Computed values

## Cu2 Fe1 In1 S4 (I-42m, no. 121)
r2SCAN results
In 5p electron count per atom (filled states): 1.6
S 3p electron count per atom (filled states): 4.9
band center ε_3p − E_VBM of occupied S states: -3.88 eV

## Nb2 O8 Rb3 Y1 (P-3m1, no. 164)
r2SCAN shifted to the HSE06 gap results
static refractive index n(0): 1.77
ε∞: 3.15
real part of the complex refractive index at 589 nm: 1.80
zero-frequency electronic birefringence Δn(0): 0.059
optical birefringence at 589 nm: 0.063
νd: 41

## BaSr3Sb3 (P213)
r2SCAN+rVV10 results
formation energy: -1.23 eV atom⁻¹

## Ac4 O4 Se3 (Amm2, no. 38)
r2SCAN results
formation energy: -3.10 eV atom⁻¹

## Bi1 La3 O3 (C2/m, no. 12)
r2SCAN results
elastic constant C11: 118 GPa
elastic constant C12: 67.0 GPa
elastic constant C13: 52.8 GPa
elastic constant C22: 159 GPa
elastic constant C23: 67.9 GPa
elastic constant C33: 113 GPa

## baddeleyite-type lutetium oxide fluoride
r2SCAN results
O quadrupolar coupling constant CQ (absolute value): 0.482 MHz
frequency of the uppermost O NQR line: 0.144 MHz
EFG Vzz (F): -2.93 ×10²¹ V/m²
EFG asymmetry (F): 0.93

## I6 K3 Y1 (R-3, no. 148)
r2SCAN+rVV10 results
K 3p electron count per atom (filled states): 6.0
band center ε_3p − E_VBM of occupied K states: -12.61 eV
Y 4d electron count per atom (filled states): 1.8
I 5p electron count per atom (filled states): 5.5
band center ε_5p − E_VBM of occupied I states: -0.95 eV

## Sr2GaAsSe5 (Cmc21)
r2SCAN+rVV10 results
me*: 0.41 m0